## In (I4/mmm), body-centred tetragonal structure, in tension along [001], other stresses relaxed
r2SCAN meta-GGA results
remark: in r2SCAN the structure is unstable, or nearly so, even before it's strained
d(In–In) (most elongated In–In bond, tensile strain ε = 12.5%): 3.584 Å
d(In–In) (most elongated In–In bond, tensile strain ε = 15%): 3.626 Å
d(In–In) (most elongated In–In bond, tensile strain ε = 17.5%): 3.671 Å
d(In–In) (most elongated In–In bond, tensile strain ε = 20%): 3.716 Å
d(In–In) (most elongated In–In bond, tensile strain ε = 22.5%): 3.764 Å
d(In–In) (most elongated In–In bond, tensile strain ε = 25%): 3.813 Å